Calculated properties

compound  symmetry  system  method  remark  vacuum work function [eV]  observed
In5PAs4  I4/mmm  (100) surface, 6.0 Å film  r2SCAN  -  4.7  -
RuBaP  P4/nmm, No. 129  (101) surface, 14.9 Å thick film  PBEsol  -  3.2  -
PtAg2  P-3m1  (10-11) surface, 9.2 Å film  r2SCAN  -  4.6  -
Zr3Te  -  (110) film, about 10 Å thick, with Se for the outermost Te  HISS  -  3.6  -
MoCoP  Pnma  (100) surface, 11.5 Å film  LDA  -  5.2  -
LaCo2Zn5  Immm  (010) surface, 10.8 Å film  r2SCAN  -  4.0  -
V5Cr3  P4/mmm  (110) surface, 6.1 Å film  HSE12s  -  4.9  -
GaAg₂Y₈  -  (100)-cut slab, ~8 Å thick, indexed on the ordered crystal's axes, outermost Ag replaced by Li  PBEsol  -  3.0  -
TaNb3C2N2  P-6m2  (11-20) surface, 4.5 Å film  r2SCAN  -  4.0  -
PtIr₅  P4/mmm, No. 123  (110) surface, 3.8 Å thick film  r²SCAN+SOC  -  5.7  -
InRuSc₂  P4/mmm, No. 123  (110) surface, 9.2 Å thick film  v2-sregTM  -  4.1  -
NbAlC₂  R3̄m, No. 166  (112̄0) surface, 9.3 Å thick film  mBEEF  -  4.4  -
CaAgGe2  P21/m  (010) surface, 4.2 Å film  r²SCAN+SOC  -  4.1  -
WVNb₂  Fm3̄m, No. 225  (110) surface, 4.5 Å thick film  HSE06  -  4.5  -
La3Cu4P4O2  I4/mmm  (101) surface, 7.9 Å film  r2SCAN  -  4.2  -
AgPd₂Zr  P4/mmm, No. 123  (110) surface, 9.7 Å thick film  HSE06  doubtful  4.2  -
PdNiAuIn2  P3m1  (11-20) surface, 4.3 Å film  vdW-DF-C09  -  4.4  -
Nb₃B₄  Immm, No. 71  (100) surface, 4.7 Å thick film  HSE06  -  4.3  Nb3B4 (Immm): work function 3.89 eV (298 K)
RuMnScSi₂  I4̄m2, No. 119  (100) surface, 3.9 Å thick film  PBEsol  -  4.5  -
Sn₄In₂NiSc₂  Cmmm, No. 65  (100) surface, 8.5 Å thick film  r2SCAN  -  4.3  -
TiAl  R-3m  (0001) surface, 9.1 Å film  PBEsol  -  4.5  -
BiIn  P6̄m2, No. 187  (112̄0) surface, 15.4 Å thick film  HSE06  -  3.8  -
Zr₂N  I4₁/amd, No. 141  (001) surface, 4.8 Å thick film  MS1  -  2.8  -
VMn3Te8  R-3m  sheet, 2 layers  r2SCAN  -  5.0  -
TaNb2VC2  P3m1  (11-20) surface, 7.7 Å film  rev-vdW-DF2  -  3.6  -
NiAu  -  (001) film, about 14 Å thick, with Pd for the outermost Au  PBEsol  -  4.9  -
Ni₂Ca  P6₃/mmc, No. 194  (101̄0) surface, 8.6 Å thick film  r2SCAN  -  2.8  -
Hf2Zr3C2N3  I4/mmm  (110) surface, 4.6 Å film  HSE06  -  2.3  -
Ga₃AuSc₄  P4/mmm, No. 123  (110) surface, 11.8 Å thick film  r2SCAN  -  4.0  -
Fe2Co3  R-3m  (10-11) surface, 8.5 Å film  r2SCAN  not the ground state  4.5  -
Hf3ZrC2N2  C2/m  (010) surface, 8.1 Å film  TM  -  3.2  -
Al₂Y₆C  -  (111)-cut slab, slab thickness of about 11 Å, surface indexed in the ordered cell  r2SCAN  -  3.6  -